First-principles data

| Compound | Symmetry | Functional | Remark | Result |
|---|---|---|---|---|
| TaFePtPd | I-4m2 | PET-OMat-S (machine-learned potential) | - | shear modulus (Hill average) 82.10 GPa; Young's modulus (Hill average) 206.0 GPa; elastic constant C11 222.1 GPa; elastic constant C12 142.8 GPa; elastic constant C13 96.52 GPa; elastic constant C33 172.2 GPa |
| NbFeIr$_6$ | P$\bar{6}$m2, No. 187 | PET-OMat-S (machine-learned potential) | not the ground state | shear modulus (Hill average) 133.7 GPa; Young's modulus (Hill average) 346.0 GPa; highest zone-centre vibration of the computed cell 227.2 cm⁻¹; energy of mixing from NbIr3 and FeIr3 in the P63/mmc structure 40.82 meV/atom; Poisson's ratio (Hill average) 0.294; longitudinal speed of sound in a polycrystal 4.980 km/s |
| Ga$_3$AlAs$_2$Sb$_2$ | P3m1, No. 156 | optPBE-vdW | - | shear modulus (Hill average) 30.92 GPa; Young's modulus (Hill average) 77.13 GPa; elastic constant C11 95.47 GPa; elastic constant C12 34.38 GPa; elastic constant C13 20.86 GPa; elastic constant C33 114.5 GPa |
| antifluorite disodium oxide | - | DFT-PBEsol | - | shear modulus (Hill average) 32.21 GPa; Young's modulus (Hill average) 79.14 GPa; elastic constant C11 107.3 GPa; elastic constant C12 19.21 GPa; elastic constant C44 26.06 GPa; Poisson's ratio (Hill average) 0.229 |
| Al2TaNbO8 | Imm2 | PBEsol0+SOC | - | shear modulus (Hill average) 129.8 GPa; Young's modulus (Hill average) 331.1 GPa; highest zone-centre vibration of the computed cell 905.7 cm⁻¹; energy of mixing from AlNbO4 and AlTaO4 in the I41md structure 0.043 meV/atom; Poisson's ratio (Hill average) 0.276; longitudinal speed of sound in a polycrystal 8.181 km/s |
| SrZrF$_6$ (strontium hexafluorozirconate) | Fm$\bar{3}$m, No. 225 | SG4 | - | shear modulus (Hill average) 18.77 GPa; Young's modulus (Hill average) 49.97 GPa; Poisson's ratio (Hill average) 0.331 |
| InB$_5$Sb$_6$ | P3m1, No. 156 | PET-OMAD-S (machine-learned potential) | - | shear modulus (Hill average) 22.80 GPa; Young's modulus (Hill average) 61.69 GPa; elastic constant C11 142.1 GPa; elastic constant C12 48.38 GPa; elastic constant C13 41.43 GPa; elastic constant C33 96.14 GPa |
| GaAlP$_2$ | P2$_1$/m, No. 11 | DFT-r2SCAN | - | shear modulus (Hill average) 53.25 GPa; Young's modulus (Hill average) 131.1 GPa; Poisson's ratio (Hill average) 0.231; Vickers hardness (empirical estimate) 8.042 GPa; longitudinal speed of sound in a polycrystal 6.908 km/s |
| GaAl$_2$B$_2$As$_5$ | R3m, No. 160 | PET-MAD-S 1.6 (machine-learned potential) | - | shear modulus (Hill average) 57.31 GPa; Young's modulus (Hill average) 140.5 GPa; elastic constant C11 159.9 GPa; elastic constant C12 43.46 GPa; elastic constant C13 39.77 GPa; elastic constant C33 208.1 GPa |
| AcAs4K2LaLi4 | C2/m | PET-MAD-S 1.6 (machine-learned potential) | - | shear modulus (Hill average) 27.25 GPa; Young's modulus (Hill average) 63.66 GPa; highest zone-centre vibration of the computed cell 392.0 cm⁻¹; energy of mixing from KLi2AcAs2 and KLi2LaAs2 in the P-3m1 structure 3.665 meV/atom; Poisson's ratio (Hill average) 0.168; longitudinal speed of sound in a polycrystal 4.015 km/s |
| Sr$_2$HfS$_4$ | Pbam, No. 55 | PET-OMAD-S (machine-learned potential) | - | shear modulus (Hill average) 31.26 GPa; Young's modulus (Hill average) 79.35 GPa; Poisson's ratio (Hill average) 0.269; longitudinal speed of sound in a polycrystal 4.565 km/s; transverse speed of sound in a polycrystal 2.565 km/s; elastic Debye temperature 294.3 K |
| V2Ni3 | I4/mmm | PET-OMat-S (machine-learned potential) | - | shear modulus (Hill average) 79.25 GPa; Young's modulus (Hill average) 209.3 GPa; elastic constant C11 335.9 GPa; elastic constant C12 88.68 GPa; elastic constant C13 149.1 GPa; elastic constant C33 302.4 GPa |